Calculated properties

| crystal | case | method | remark | isotropic ⁷⁵As hyperfine coupling a [MHz] | axial ⁷⁵As hyperfine coupling b (A∥ = a + 2b) [MHz] |
|---|---|---|---|---|---|
| cubic gallium arsenide | substitutional Mn on the Ga site, charge -1, spin 5/2, about Td symmetry, nucleus: As with 4 Ga at 2.45 to 2.46 Å, 10.13 Å from the atom with the most spin, mean of 12 alike | r2SCAN on HSE06 geometries | the isotropic part lacks core polarization; in a test radical the isotropic part was over 25% off the all-electron value | 1.23 | 0.10 |